{"compound": "Hf₆CoBi₂", "space_group": "P-62m, No. 189", "method": "r²SCAN+rVV10", "crystal density [g/cm^3]": 13.61, "energy above the lowest-energy combination of other phases [meV atom⁻¹]": -30, "cohesion energy [eV/atom]": 5.87, "D(E_F) [per eV per atom]": 0.54}
{"compound": "Y5Ga3", "space_group": "C2/c", "method": "r²SCAN", "crystal density [g/cm^3]": 5.17, "energy above the lowest-energy combination of other phases [meV atom⁻¹]": 17, "cohesion energy [eV/atom]": 4.24, "D(E_F) [per eV per atom]": 0.65}
{"compound": "Tl₄V₂O₇ (thallium pyrovanadate)", "space_group": "P-3m1, No. 164", "method": "r²SCAN", "crystal density [g/cm^3]": 7.21, "energy above the lowest-energy combination of other phases [meV atom⁻¹]": -18, "cohesion energy [eV/atom]": 4.76, "experiment": "Tl4V2O7 (phase not stated): density = 8.21 g/cm³ (292 K)"}
{"compound": "Ca₂Pd₂Si", "space_group": "Fdd2, No. 43", "method": "r²SCAN", "crystal density [g/cm^3]": 5.09, "energy above the lowest-energy combination of other phases [meV atom⁻¹]": -28, "cohesion energy [eV/atom]": 4.24, "D(E_F) [per eV per atom]": 0.24}
{"compound": "Y₂SeS", "space_group": "R3m, No. 160", "method": "r²SCAN", "crystal density [g/cm^3]": 5.23, "energy above the lowest-energy combination of other phases [meV atom⁻¹]": 91, "cohesion energy [eV/atom]": 5.49, "D(E_F) [per eV per atom]": 0.34}
{"compound": "Sr₃In₂P₄", "space_group": "Pnnm, No. 58", "method": "r²SCAN+rVV10", "crystal density [g/cm^3]": 4.27, "energy above the lowest-energy combination of other phases [meV atom⁻¹]": -12, "cohesion energy [eV/atom]": 3.84, "experiment": "density = 4.28 g/cm³ (orthorhombic, X-ray density)"}
{"compound": "TaPd₁₂In₃", "space_group": "I4/mmm, No. 139", "method": "r²SCAN", "crystal density [g/cm^3]": 11.84, "energy above the lowest-energy combination of other phases [meV atom⁻¹]": 40, "cohesion energy [eV/atom]": 4.51, "D(E_F) [per eV per atom]": 0.32}
{"compound": "Sr₂Mg₁₇", "space_group": "R-3m, No. 166", "method": "r²SCAN+rVV10", "crystal density [g/cm^3]": 2.01, "cohesion energy [eV/atom]": 1.88, "D(E_F) [per eV per atom]": 0.455}
{"compound": "GaBi (gallium bismuthide)", "space_group": "P4/nmm, No. 129", "method": "r²SCAN+rVV10", "crystal density [g/cm^3]": 8.37, "energy above the lowest-energy combination of other phases [meV atom⁻¹]": 77, "cohesion energy [eV/atom]": 2.71, "D(E_F) [per eV per atom]": 0.31}
{"compound": "Mn₂GaAl", "space_group": "Pmmm, No. 47", "method": "r²SCAN", "crystal density [g/cm^3]": 6.12, "energy above the lowest-energy combination of other phases [meV atom⁻¹]": -2, "cohesion energy [eV/atom]": 3.51, "D(E_F) [per eV per atom]": 0.33}
{"compound": "HoTiO₃Cl", "space_group": "C2/m, No. 12", "method": "r²SCAN", "crystal density [g/cm^3]": 5.57, "energy above the lowest-energy combination of other phases [meV atom⁻¹]": -20}
{"compound": "Ta₃SiC₂", "space_group": "P6₃/mmc, No. 194", "method": "r²SCAN", "crystal density [g/cm^3]": 12.87, "energy above the lowest-energy combination of other phases [meV atom⁻¹]": 77, "cohesion energy [eV/atom]": 7.87, "D(E_F) [per eV per atom]": 0.47}
{"compound": "PbMg7Cd4Zn4S16", "space_group": "I-4", "system": "no spin", "method": "r²SCANh", "crystal density [g/cm^3]": 3.60}
{"compound": "Heusler Ni2MnSn", "space_group": "Fm-3m", "method": "r²SCAN", "crystal density [g/cm^3]": 8.86, "energy above the lowest-energy combination of other phases [meV atom⁻¹]": 11, "cohesion energy [eV/atom]": 4.19, "D(E_F) [per eV per atom]": 0.50}
{"compound": "Ag₁₆BiMg₇O₃₂", "space_group": "I-4, No. 82", "method": "GGA-PBEsol", "crystal density [g/cm^3]": 6.73, "energy above the lowest-energy combination of other phases [meV atom⁻¹]": 58, "D(E_F) [per eV per atom]": 0.15}
{"compound": "Ni₂₄Ge₈N", "space_group": "P4/mmm, No. 123", "system": "non-spin-polarized", "method": "r²SCAN", "crystal density [g/cm^3]": 9.18, "cohesion energy [eV/atom]": 4.62, "D(E_F) [per eV per atom]": 0.46}